Computed values

According to PBEsol on HSE06 geometries, Zn on Sn's site in rutile SnO2 [P42/mnm] (charge -1, spin 1/2, about Cs symmetry, nucleus: Sn with 6 O at 2.06 to 2.07 Å, 4.8 Å from the atom with the most spin, mean of 2 alike) (remark: the isotropic part lacks core polarization) has a ¹¹⁹Sn isotropic hyperfine parameter of 22.2 MHz and an A_dip(¹¹⁹Sn) (A∥ = A_iso + 2A_dip) of -0.19 MHz.